SevenNet-l3i5 (machine-learned potential) gives Ba2TiMnO6 in Fm-3m (remark: not the ground state) a softest optical mode frequency at q = 0 (negative if unstable) of -123.1 cm^-1.

PBEsol gives CrReO6 in P4/mmm (P = 2.5 GPa) a calculated bandgap of 0.00 eV.

PBEsol predicts that zinc blende ZnS in F-43m (ε = +2% along [111], all other strain components zero) has a softest optical mode frequency at q = 0 (negative if unstable) of 266.4 cm^-1.

PBEsol predicts that B3NAsSb in P3m1 has an average volume per atom of 12.5 Å³/atom.

LDA gives Mo4SSe7 in Pm (biaxially strained by -3% in the (001) plane) (remark: doubtful) an electron effective mass m* of 0.47 m_0.

PET-OMAD-S (machine-learned potential) gives Tl3AsSe2S in Cm (+1.6% uniaxial strain along [001], other dimensions held) a strain energy per atom of 0.711 meV atom⁻¹ and a tension-positive uniaxial stress of 0.482 GPa.

PET-OMat-S (machine-learned potential) gives NaNbOH3 in P-1 an average volume per atom of 11.8 Å³/atom.

PBEsol predicts that Sr2HfTiO6 in P4/mmm has a formation energy per atom of -3.34 eV atom⁻¹.

PBE gives NbOs2Al in Fm-3m a formation energy per atom of -0.42 eV atom⁻¹.

vdW-DF-cx predicts that hexagonal tungsten(VI) oxide in P6/mmm has a calculated direct band gap of 1.378 eV. Experiment gives WO3 (P21/c) a smallest direct gap of 3.5 eV (direct optical gap, photoelectrochemical).

r2SCAN+rVV10 predicts that Ta3W3N4 in P4mm (under uniaxial strain of +2.25% in the [001] direction) has a density of states within about 0.2 eV of the Fermi energy of 0.249 states/eV per atom.

SCAN predicts that tungsten difluoride dioxide in Pmc21 (biaxially strained by +2% in the (100) plane) has a calculated bandgap of 2.78 eV.

MACE-MPA-0 (machine-learned potential) gives Li2NbBiSe6 in R-3 (remark: without LO-TO splitting) a highest phonon wavenumber at q = 0 (without LO–TO splitting) of 249 cm^-1.

PBE+U predicts that Na3Li2CoO4 in Pmn21 has a largest on-site spin moment of 2.950 μ_B.

MACE-MPA-0 (machine-learned potential) predicts that MgBe3O4 in P3m1 has a single-crystal elastic constant C44 of 50.46 GPa.

PBE gives NiAgIn4 in I422 (biaxially strained by +1% in the (001) plane) a density of states within about 0.2 eV of the Fermi energy of 0.499 states/eV per atom, a strain energy per atom of 1.371 meV atom⁻¹ and a mean in-plane stress (negative in compression) of 1.044 GPa.